reaction Ni(CH2CHCH2)(Cp)* → Ni(CH2CHCH)(Cp)* + H* on Al/Ni-terminated NiAl(110) precovered with 2.1 CH3CH(CH2)CH3 per nm², surface cell area 0.94 nm² by harmonic transition-state theory on RPBE//rev-vdW-DF2 (remark: may be too fast, as any rise to the separated fragments isn't counted; the reactant is unbound in this method, so this means little) -> log10 of the forward rate constant in s⁻¹ (200 °C) -1.9, log10 of the forward rate constant in s⁻¹ (300 °C) 0.6, log10 of the forward rate constant in s⁻¹ (400 °C) 2.3
amorphous InGaZnO4 with 6.9 OH per nm², surface O atom (bonded to 2 Ga and In, and to In of the adsorbate; 2.7 Å below the adsorbate-free surface's top heavy atom) beside the adsorbed product of the step O-InCl2* + H2O → O-InCl(OH)* + HCl (earlier: InCl3 monomer binds at O-H and loses Cl as HCl), coverage 0.86 per nm² by r2SCAN+rVV10 (remark: one small patch, and a learned potential made the glass; the surface is metastable, as it has a lower form; the product may have lower forms) -> shortest bond length O-Ga 1.91 Å, longest bond length O-Ga 1.95 Å, bond length O-In 2.14 Å, bond length O-In (to the adsorbate) 2.28 Å
monoclinic ZrO₂, Ge-N pair (Ge(Zr)–N(O)), lowest formation energy configuration for each q by HSE (remark: not checked against measurements) -> relaxation volume (charge -1, Fermi level at the valence band top) 0.5 Å³, relaxation volume (charge -1, Fermi level at the conduction band bottom) 1.1 Å³, slope of the formation energy with tensile biaxial strain in the (001) plane (charge -1, Fermi level at the valence band top) 8 meV/%, slope of the formation energy with tensile strain under uniaxial stress along [100] (charge -1, Fermi level at the valence band top) -73 meV/%
amorphous Ga₂O₃ (a-Ga₂O₃), Ga atom (bonded to 5 O; 3.77 Å from the defect) at interstitial H (charge -1; as a hydroxyl; nearest metals Ga at 2.4 Å, Ga at 2.6 Å, Ga at 3.0 Å, Ga at 3.4 Å and Ga at 3.4 Å) by r²SCAN (remark: such values missed their lab check; a learned potential made the glass; metals trap two of the electrons; includes a lasting rearrangement of the glass) -> quadrupole coupling C_Q of ⁷¹Ga -28.1 MHz, field-gradient asymmetry η 0.09
free-standing (112) slab of tetragonal (P42/nmc) HfO₂ with 7 cation layers, Miller indices referred to a 3.6 × 3.6 × 5.2 Å cell, clean surface by r2SCAN+rVV10 (remark: not checked against measurements) -> mean bond length in cation layer 1 (counted from the surface, mean of both faces) 2.064 Å, mean bond length in cation layer 2 (counted from the surface, mean of both faces) 2.083 Å, mean bond length in cation layer 3 (counted from the surface, mean of both faces) 2.125 Å, mean bond length in cation layer 4 (counted from the surface, mean of both faces) 2.119 Å
reaction Mo(cyclo[C(CH2)CHCHCHCHCH])(PhMe)* → Mo(PhMe)* + cyclo[C(CH2)CHCHCHCHCH]* on Mo(110) precovered with 9.1 O per nm², surface cell area 1.75 nm² by rev-vdW-DF2 (remark: this method missed its lab check on clean surfaces' barriers; the saddle has no imaginary mode on a rigid slab; the clean surface was searched harder than the layer; the saddle is mainly another motion than the bond's breaking; it binds differently on the clean surface; the clean surface's cell may differ in width) -> energy of the transition state less that on the clean surface, both relative to the gas 2.11 eV
zinc blende GaAs, As-S pair (As(Ga)–S(As)), charge +1, C3v symmetry, local vibrational mode: the only one, 2-fold degenerate by RPBE at r2SCAN's lattice -> harmonic wavenumber (64-site cell, one k-point) 310 cm-1
hexagonal Ti [P6₃/mmc], vacancy-trapped helium, He adjacent to 3 Ti by r2SCAN+rVV10 on rescaled r2SCAN geometries (remark: not checked against measurements) -> binding energy of interstitial He to the vacancy (positive if they attract, without zero-point energy) 1.29 eV, binding energy of interstitial He to the vacancy (positive if they attract, with zero-point energy from r2SCAN) 1.34 eV
the gas-phase protolysis Pt(CH3)3Cp + HI → Pt(CH3)3I + CpH by ωB97M-V//ωB97X-D3(BJ) -> Eckart tunneling factor at the highest transition state (100 °C) 1.1, Eckart tunneling factor at the highest transition state (200 °C) 1.1, Eckart tunneling factor at the highest transition state (300 °C) 1, Eckart tunneling factor at the highest transition state (400 °C) 1
a-InGaZnO (In:Ga:Zn = 1:2:1), O atom (neighbours Zn at 1.94 Å (which has 4 O), Ga at 1.98 Å (5 O), Zn at 2.08 Å (4 O), Ga at 2.15 Å (5 O); 2.52 Å from the defect) at an O vacancy (charge +2; the missing O was bonded to 1 In and 2 Zn; nearest metals Zn at 2.0 Å, In at 2.0 Å, Zn at 2.1 Å, Ga at 3.5 Å and In at 3.7 Å) by LAK ΔSCF on r2SCAN geometries (remark: not checked against measurements; a learned potential made the glass; includes a lasting rearrangement of the glass; without the cell's charged background, about 0.2 eV higher per unit of positive charge) -> core-level O 1s binding-energy shift (relative to its element's mean in the defect-free film) 0.36 eV
polar orthorhombic (Pca21) ZrO₂ with Sc on 12.5% of the cation sites and compensating vacancies on 3.12% of the O sites, uniform switching through the tetragonal structure, (001) film, ε_biax = -2%, one quasirandom Zr₂₈Sc₄O₆₂ cell by r2SCAN+rVV10 (remark: the polar phase is strongly distorted) -> volume per cation site (at the transition state) 32.77 Å³, calculated band gap (at the transition state) 4.22 eV
the aqueous oxidation of the Si-Sn bond of SiH3-SnH3 (a cluster model of SiGeSn) by H2O2, 3 further explicit waters, etchant at 1 mol/L, a second alternative to the lowest path found, multistep oxidation by ωB97M-V/C-PCM//B3LYP-D4 (remark: this method missed its lab check) -> Gibbs energy barrier at 25 °C (largest rise from the reactants or any minimum reached first) 130.7 kJ/mol
amorphous Ga-Zn oxide (Ga:Zn = 1:1), O atom (neighbours Ga at 1.82 Å (which has 4 O), Ga at 1.94 Å (3 O), Ga at 1.96 Å (5 O); 2.8 Å from the defect) at an O vacancy (charge 0; the missing O was bonded to 3 Ga; nearest metals Ga at 1.5 Å, Ga at 1.7 Å, Ga at 2.7 Å, Zn at 3.1 Å and Zn at 3.2 Å) by r2SCAN with half a core hole (remark: such values missed their lab check; a learned potential made the glass) -> shift of the onset of the O K-edge absorption (relative to the same atom without the defect) -0.62 eV, shift of the centroid of the O K-edge absorption (relative to the same atom without the defect) -0.18 eV
a-In-Ga-O (cation ratio In:Ga = 1:2), Ga atom (bonded to 5 O; 3.90 Å from the defect) at interstitial H (charge -1; as H on metal; nearest metals In at 1.8 Å, Ga at 1.9 Å, Ga at 2.6 Å, In at 2.7 Å and Ga at 3.2 Å) by r²SCAN (remark: not checked against measurements; a learned potential made the glass; usually not the lowest form at this charge; without the cell's charged background, about 0.2 eV higher per unit of positive charge; with the core hole its sign may differ) -> initial-state Ga 1s binding-energy shift (relative to its element's mean in the defect-free film) -0.40 eV, initial-state Ga 1s binding-energy shift (relative to the same atom without the defect) -0.05 eV
the second transition state in the aqueous cleavage of the Si-Si bond of Si(SiH3)3-SiH3 (a cluster model of silicon) by NH2O⁻, 3 further explicit waters, etchant at 1 mol/L, associative path; at this point: Si-Si breaks by ωB97M-V/SMD//B3LYP-D4 -> Si-Si Wiberg bond order (bond to the leaving group) 0.09, intrinsic atomic orbital charge on the central Si 0.47 e, intrinsic atomic orbital charge on the leaving Si -0.27 e
2H-phase MoTe₂ (P63/mmc) with 2% Nb-for-Mo substitution (dopant concentration 2.6×10²⁰ cm⁻³), neutral dopants periodically arranged in the layered bulk, cell fixed to the undoped r2SCAN+rVV10 one, spin-orbit interaction omitted by r2SCAN on r2SCAN+rVV10 geometries (remark: the same calculation in HSE06 missed its lab check; the sampled k-points may miss some valleys) -> optical effective mass of the holes 1.37 m_e, unscreened plasma energy 0.512 eV
the aqueous oxidation of the Si-Ge bond of Si(OH)2F-GeH3 (a cluster model of SiGe) by H2O2, 3 further explicit waters, etchant at 1 mol/L, multistep oxidation by PBE0-D3(BJ)/SMD//B3LYP-D4 (remark: this method missed its lab check) -> Gibbs energy of the reactant complex relative to the separated reactants (25 °C) 13.0 kJ/mol, Gibbs energy of the intermediate relative to the separated reactants (adduct, 25 °C) 53.2 kJ/mol, Gibbs energy of the second transition state relative to the separated reactants (Ge-O forms, Si-Ge breaks, O-O breaks and H transfer, 25 °C) 68.8 kJ/mol, Gibbs energy of the product complex relative to the separated reactants (25 °C) -444.4 kJ/mol
tetragonal PbTiO₃ [P4mm], Sr-on-Pb substitution (Sr(Pb)), atoms exchanged with reservoirs of the pure elements by r2SCAN with HSE06 band edges (remark: not checked against measurements) -> formation energy with Fermi level in mid gap -4.41 eV, most stable charge with Fermi level in mid gap 0.00 e
gas-phase reaction MoCp2 + Si(OH)2(OSiH3)2 → MoH(OSi(OH)(OSiH3)2)Cp2, second reactant: a molecular model of a geminal silanol; surface modeled: silica by transition-state theory with Eckart tunneling on ωB97M-V//ωB97X-D3(BJ) (remark: not checked against measurements; needs a change of spin, so may be far slower; another path, which needs no crossing of spins, may set the rate) -> log10 of the rate constant in cm³ molecule⁻¹ s⁻¹ (100 °C, singlet path, high-pressure limit) -21.5, log10 of the rate constant in cm³ molecule⁻¹ s⁻¹ (200 °C, singlet path, high-pressure limit) -20.7, log10 of the rate constant in cm³ molecule⁻¹ s⁻¹ (300 °C, singlet path, high-pressure limit) -20.1, log10 of the rate constant in cm³ molecule⁻¹ s⁻¹ (400 °C, singlet path, high-pressure limit) -19.7
a-SiC:H with 42 at.% H (modeled as Si₄₀C₄₄H₆₀), reaction Si-CH3 + CH3OH → Si-OCH3 + CH4 of one molecule with one Si-CH3 bond, a single bond of length 1.85 Å selected for low TS energy, target Si bound to 4 C, departing C bound to 3 H plus 1 Si at 105°, 111° and 116° from the bond by r2SCAN on r2SCAN+rVV10 geometries (remark: barely checked against measurements; the glass is a bond-switching model; probably about 0.2 eV too low, to judge by coupled cluster on molecules) -> transition-state energy (relative to the free gas and the empty glass) 2.04 eV, activation barrier (from the molecule's lowest state beside the bond) 1.51 eV
Si0.5Ge0.5(100)-(2×1), with one H on each dimer atom, then modified (added O: 19.6 per nm²), recoil ejection of OH from the surface, kick along the outward normal to the group OH as a whole, which has 1 O-Si bond to the surface and whose O lies 1.43 Å below the highest atom, 1.22 nm² cell at 0 K by r2SCAN molecular dynamics (remark: not checked against measurements) -> outward kinetic energy left to the OH once it has escaped (estimated after a recoil of 7.25 eV) 0.20 eV, outward kinetic energy left to the OH once it has escaped (estimated after a recoil of 8.515 eV) 1.77 eV
a-InGaZnO (In:Ga:Zn = 1:1:2), O atom (neighbours Zn at 1.87 Å (which has 3 O), Zn at 2.06 Å (4 O), In at 2.23 Å (5 O), In at 2.30 Å (5 O); 3.11 Å from the defect) at an O vacancy (charge +2; the missing O was bonded to 2 In and 2 Zn; nearest metals Zn at 2.3 Å, In at 2.3 Å, In at 2.4 Å, Zn at 2.9 Å and Zn at 3.2 Å) by LAK with a full core hole on r2SCAN geometries (remark: such values missed their lab check; a learned potential made the glass; includes a lasting rearrangement of the glass) -> shift of the onset of the O K-edge absorption (relative to the same atom without the defect) 0.01 eV, shift of the centroid of the O K-edge absorption (relative to the same atom without the defect) -0.22 eV
aqueous-phase Si–N bond scission via acidic hydrolysis with H₃O⁺ at the SiF₂-NH site of a SiF₂NH(SiH₂NH) ring cluster representing silicon nitride, direct reaction in 1 M etchant without forming an adduct, 3 extra explicit solvent waters by ωB97M-V/SMD//B3LYP-D4 (remark: this method missed its lab check; rough, as its top isn't a saddle; ωB97M-V's Si-N barriers are far below those from measured etch rates) -> gas-phase electronic part of the Gibbs energy barrier at 25 °C -45.7 kJ/mol, continuum solvation part of the Gibbs energy barrier at 25 °C 27.7 kJ/mol, zero-point part of the Gibbs energy barrier at 25 °C 7.8 kJ/mol, thermal enthalpy part of the Gibbs energy barrier at 25 °C 0.7 kJ/mol, entropic (-TΔS) part of the Gibbs energy barrier at 25 °C 49.8 kJ/mol
amorphous Al2O3 with 7.2 OH per nm², surface O atom (bonded to 3 Al; accepting an H bond from O; 2.9 Å below the adsorbate-free surface's top heavy atom) beside intact adsorbed octafluorocyclobutane, coverage 0.90 per nm² by r2SCAN ΔSCF on r2SCAN+rVV10 geometries (remark: its lab check passed, but had no case like this; one small patch, and a learned potential made the glass; the surface is metastable, as it has a lower form; a bond of the surface opens) -> core-level O 1s binding energy (from the vacuum level of the adsorbate-free surface, calibrated to one measured line) 535.83 eV, core-level O 1s binding-energy shift (relative to the substrate's own line) -0.20 eV, initial-state part of the O 1s shift (relative to the substrate's own line) -0.28 eV, final-state (screening) part of the O 1s shift (relative to the substrate's own line) 0.08 eV
adsorbed W monomer on I-modified Cu(100) (¼ ML I) by r2SCAN+rVV10 (remark: the added element's arrangement is assumed) -> distance to the nearest Cu atom (at the easiest hop's saddle) 2.32 Å, height above the clean surface's outermost atom (at the easiest hop's saddle) -0.10 Å, Bader charge (at the easiest hop's saddle) 0.73 e, magnitude of its Hirshfeld spin moment (at the easiest hop's saddle) 2.51 μB
AlCl₂F + HCl → AlCl₃ + HF protolysis transition state in the gas phase, singlet-state reaction by ωB97X-D3(BJ) -> magnitude of the imaginary frequency 663 cm-1, total Hirshfeld charge on the first reactant's atoms -0.11 e
transition state of the gas-phase ligand exchange NiH(tmeda)Cl + BH3 → NiH2(tmeda) + BH2Cl, triplet path, step 1 of 2; tmeda: tetramethylethylenediamine by ωB97X-D3(BJ) -> B-Cl distance (bond that the reaction forms) 4.08 Å, B-Cl Mayer bond order (bond that the reaction forms) 0.03
antiparallel bilayer of CdI2-type ZnBr2 on SnS2 midway between AbC AcB and AbC BaC stacking, site order bottom to top, uppercase = anion, coherently strained layers by rev-vdW-DF2 (remark: not checked against measurements; sensitive to the choice of valence shells) -> energy relative to AbC AcB stacking 14.42 meV per unit cell, interlayer spacing between the facing atomic planes 3.246 Å
4H-SiC, B-Mg pair (B(Si)–Mg(Si)), 4H polytype, charge -2, spin 1/2, on the quasi-cubic site of Si and the quasi-cubic site of Si, about C1 symmetry, nucleus: Si with 4 C at 1.87 to 1.90 Å, 4.36 Å from the atom with the most spin by r2SCAN on HSE06 geometries -> net spin on the atom (in its Voronoi cell) 0.013 electrons
a bilayer of PtSSe (Se-Pt-S from the bottom) on ZrS2 midway between AbC AbC and AbC BcA stacking, sites lettered from the bottom, anions in capitals, strained to a common lattice by rev-vdW-DF2 (remark: not checked against measurements) -> electrostatic potential step (vacuum above minus below) -597.0 mV
V3Si [Pm-3n], randomly placed Si vacancies, 6.2 per 100 lattice sites, or 25% of the Si sites, begun with parallel moments, atoms at rest, averaged over directions by PBEsol + Kubo-Greenwood (remark: may be somewhat high, as the method gives the perfect crystal a resistivity too; many defects may have changed form on relaxing) -> residual resistivity of one spin channel alone (spin parallel to the starting moments) 200 μΩ cm, residual resistivity of one spin channel alone (spin antiparallel to the starting moments) 200 μΩ cm
a-InGaZnO (In:Ga:Zn = 1:3:6), O atom (bonded to 1 Ga and 3 Zn; 3.33 Å from the defect) at an O vacancy holding one H (charge +1; as H on metal; the missing O was bonded to 1 Ga and 3 Zn; nearest metals Ga at 1.8 Å, Zn at 2.0 Å, Zn at 2.3 Å, Zn at 2.8 Å and Ga at 3.4 Å) by r²SCAN (remark: such values missed their lab check; a learned potential made the glass) -> quadrupole coupling C_Q of ¹⁷O -2.22 MHz, field-gradient asymmetry η 0.74